| compound | symmetry | case | functional | remark | result |
|---|---|---|---|---|---|
| 4H-SiC | - | Ga$_{Si}$–Cl$_{C}$, 4H polytype, charge +1, Cs symmetry, atom: the defect's Cl, with 3 Si and 1 Ga as neighbours | HSE06 at r2SCAN's lattice | - | highest local vibrational mode (LVM) frequency with only this atom allowed to move 308 cm-1 |
| cubic Sc$_{2}$O$_{3}$ | Ia$\bar{3}$ | Al$_{Sc}$–Al$_{Sc}$, charge +1, C1 symmetry, atom: the defect's Al with the shorter distance to its nearest O, with 5 O as neighbours | HSE06 at r2SCAN's lattice | - | highest local vibrational mode (LVM) frequency with only this atom allowed to move 440 cm-1 |
| rhombohedral AlLaO$_{3}$ | - | N$_{O}$, charge +3, C1 symmetry, atom: the defect's N, with 2 O, 1 Al and 2 La as neighbours | DFT (r2SCAN) | - | highest local vibrational mode (LVM) frequency with only this atom allowed to move 732 cm-1; Einstein wavenumber along the intermediate principal axis (all other atoms fixed) 637 cm-1; lowest principal Einstein frequency of the atom with the rest of the lattice held fixed 536 cm-1 |
| o-HfO$_{2}$ | Pca2$_{1}$ | Ta$_{Hf}$–N$_{O}$, charge +1, at a 3-fold site of O, C1 symmetry, atom: the defect's N, with 1 Ta, 2 Hf and 4 O as neighbours | PBEsol at r2SCAN's lattice | - | highest local vibrational mode (LVM) frequency with only this atom allowed to move 673 cm-1 |
| 2H-WSe$_{2}$ | - | P$_{Se}$–Mo$_{W}$, 2H polytype, at the measured lattice, charge 0, Cs symmetry, atom: the defect's P, with 2 W and 1 Mo as neighbours | DFT (r2SCAN) | - | highest local vibrational mode (LVM) frequency with only this atom allowed to move 342 cm-1; Einstein wavenumber along the intermediate principal axis (all other atoms fixed) 336 cm-1; lowest principal Einstein frequency of the atom with the rest of the lattice held fixed 328 cm-1 |
| alpha-Al2O3 | R-3c | Si on Al's site next to Zn on Al's site, charge +1, C1 symmetry, atom: the defect's Si, with 6 O as neighbours | RPBE at r2SCAN's lattice | - | highest local vibrational mode (LVM) frequency with only this atom allowed to move 540 cm-1 |
| AlN | - | Be$_{Al}$–Be$_{Al}$, charge -1, Cs symmetry, atom: the defect's Be with the longer distance to its nearest N, with 4 N as neighbours | DFT (r2SCAN) | - | highest local vibrational mode (LVM) frequency with only this atom allowed to move 586 cm-1; Einstein wavenumber along the intermediate principal axis (all other atoms fixed) 543 cm-1; lowest principal Einstein frequency of the atom with the rest of the lattice held fixed 479 cm-1 |
| zircon-type HfSiO$_{4}$ | - | Al$_{Si}$–Al$_{Si}$, charge 0, C1 symmetry, atom: the defect's Al, with 4 O as neighbours | PBEsol at r2SCAN's lattice | - | highest local vibrational mode (LVM) frequency with only this atom allowed to move 685 cm-1 |
| diamond-cubic Ge | Fd-3m | P on Ge's site next to Si on Ge's site, at the measured lattice, charge +1, C3v symmetry, atom: the defect's Si, with 1 P and 3 Ge as neighbours | DFT (r2SCAN) | - | highest local vibrational mode (LVM) frequency with only this atom allowed to move 347 cm-1; Einstein wavenumber along the intermediate principal axis (all other atoms fixed) 347 cm-1; lowest principal Einstein frequency of the atom with the rest of the lattice held fixed 320 cm-1 |
| Si | - | Li$_{i}$–Au$_{Si}$, charge 0, C3v symmetry, atom: the defect's Li, with 9 Si and 1 Au as neighbours | HSE06 at r2SCAN's lattice | the ground state's spin is unsure | ω$_{E}$ (stiffest axis, all other atoms clamped, 64-site cell, 1 k-point) 432 cm-1 |
| GaAs | - | F$_{As}$, charge 0, C2v symmetry, atom: the defect's F, with 2 Ga as neighbours | RPBE at r2SCAN's lattice | - | ω$_{E}$ (stiffest axis, all other atoms clamped, 64-site cell, 1 k-point) 235 cm-1 |